Task: estimate the DFT-r2SCAN result for a random alloy of Zr0.5Lu0.5Ge2 (Cmcm).
Answer: formation energy -0.61 eV/atom

Q: What does DFT-r2SCAN give for wurtzite-derived MgGeN₂?
A: The formation energy is -0.73 eV/atom.

Task: estimate the DFT-r2SCAN result for a substitutionally disordered alloy of CoRhMnGe (Fm3̄m).
Answer: formation energy -0.42 eV/atom

Task: estimate the DFT-r2SCAN result for a random alloy of CuAl0.625Ga0.375S2 (I-42d).
Answer: formation energy -0.87 eV/atom

Q: What does DFT-r2SCAN give for a substitutionally disordered alloy of PdₓPt₁₋ₓSi (x = 0.5) (Pnma)?
A: The formation energy is -0.61 eV/atom.

Task: estimate the DFT-r2SCAN result for monoclinic As1 Fe1 S1 (P2₁/c).
Answer: formation energy -0.36 eV/atom

Q: What does DFT-r2SCAN give for a substitutionally disordered alloy of (MoₓTa₁₋ₓ)₂B (x = 0.25) (I4/mcm) (remark: The cell didn't keep the structure that is given, since the atoms of one kind of site moved 0.24 Å together, so its values are those of a distorted form)?
A: The formation energy is -0.55 eV/atom.

Q: What does r2SCAN+U give for a substitutionally disordered alloy of LaVₓCo₁₋ₓO₃ (x = 0.5) (Pnma)?
A: The formation energy is -2.97 eV/atom.

Task: estimate the r2SCAN+rVV10 result for BaCaPd (Pmma).
Answer: formation energy -0.41 eV/atom

Q: What does r2SCAN+rVV10 give for monoclinic Ag1 Mo6 Te6 (C2/m)?
A: The formation energy is -0.24 eV/atom.

Task: estimate the DFT-r2SCAN result for a random alloy of Y0.5Bi0.5F3 (Pnma).
Answer: formation energy -3.54 eV/atom

Q: What does DFT-r2SCAN give for Ta3Te4 (C2/m)?
A: The formation energy is -0.27 eV/atom.